| crystal | space group | system | theory | remark | result |
|---|---|---|---|---|---|
| tetragonal silicon disulfide | - | substitutional Ir on the Si site (Ir(Si)), 1 in 8 | DFT (r2SCAN) | - | net spin moment of the cell 0.999 μB; largest spin moment on one atom 0.495 μB |
| Ti5WCo4 | P4/mmm | (101) surface plane, 11.8 Å film | DFT (PBEsol) | - | surface energy 2.88 J/m2 |
| ScTe3 | Cmcm | - | DFT (r2SCAN) | doubtful: it includes the strain energy of another functional's geometry | formation energy -0.80 eV/atom |
| MgScPd5Pt | I212121 | - | hybrid DFT (HSE06) | - | density of states within about 0.4 eV of the Fermi level 0.628 states/eV per atom; energy of mixing from MgScPd6 and MgScPt6 in the P4/mmm structure 6.800 meV/atom |
| TaCuAl6 | P4/mmm | neutral Al-on-Ta antisite defect (Al(Ta)), 32-atom cell | DFT (LDA) | - | density of states within about 0.4 eV of the Fermi level 0.445 states/eV per atom |
| CrSi2-type tantalum digermanide | - | (0001) surface plane, 9.0 Å film | DFT (PBEsol) | - | density of states within about 0.2 eV of the Fermi level 0.848 states/eV per atom |
| ordered InAs0.2Sb0.8 | I-4 | - | HISS+SOC | - | theoretical band gap 0.30 eV |
| pyrite-type GeN2 | - | (110) surface plane, 6.6 Å film | hybrid DFT (HSE06) | doubtful | work function 4.97 eV |